DFT results

Task: estimate the rev-vdW-DF2 result for the decomposition of adsorbed SiHF₃ to adsorbed SiHF₂ and adsorbed F on silicon-terminated HfSi(210) (indexed with b < c < a).
Answer: length of the breaking Si-F bond in the transition state 2.12 angstrom, TS imaginary mode frequency with a frozen slab (absolute value) 117 cm⁻¹, net atomic Bader charges summed over the adsorbate in the transition state -1.18 e and ZPE correction to the forward barrier -0.02 eV